DFT results

| crystal | symmetry | system | theory | result |
|---|---|---|---|---|
| AgCo₄ | R-3m, No. 166 | - | r²SCAN | D(E) averaged from about 0.4 eV below to about 0.4 eV above EF 0.752 states/eV per atom; DOS spin polarization near EF -66.44 %; maximum spin magnetic moment on a single atom 1.974 μB |
| CoIrTa | Pmma, No. 51 | superlattice period 2 + 2 | SG4 | D(E) averaged from about 0.4 eV below to about 0.4 eV above EF 0.637 states/eV per atom |
| V2Ni3Pd3 | Pmmn | 2 + 2 superlattice | BEEF-vdW | D(E) averaged from about 0.4 eV below to about 0.4 eV above EF 0.905 states/eV per atom |
| Cu₃Sn | P6₃/mmc, No. 194 | - | HSE | D(E) averaged from about 0.4 eV below to about 0.4 eV above EF 0.212 states/eV per atom |